Simulation summary

Crystal & Space group & Theory & Result \\
\hline
Cd4MgS3Te2 & No. 8 & hybrid DFT (HSE06) & calculated electronic band gap 1.68 eV \\
CrMn2Co & No. 225 & DFT (r2SCAN) & average DOS within approximately ±0.2 eV of the Fermi level 1.091 states/eV per atom; average Fermi velocity 1.903 10⁵ m/s; spin polarization near EF 67.05 %; maximum local spin moment 3.408 μ_B \\
Sr2Pt3LiAs4 & P-4m2 & hybrid DFT (HSE06) & formation energy from the elements -0.93 eV atom⁻¹ \\
barium antimonate & No. 15 & SevenNet-0 (machine-learned potential) & softest optical mode frequency at q = 0 (negative if unstable) 53.77 cm⁻¹ \\